{"formula": "SiO2 on 4H-SiC(0001) and (000-1) (model 4)", "case": "C atom (bonded to 4 Si at 1.88 to 1.90 Å; 6.4 Å into the 4H-SiC from the interface at the Si face (0001) of 4H-SiC) in a stack", "xc": "HSE06", "remark": "one small model of the interface", "ground-state IAO charge of C [e]": -1.06}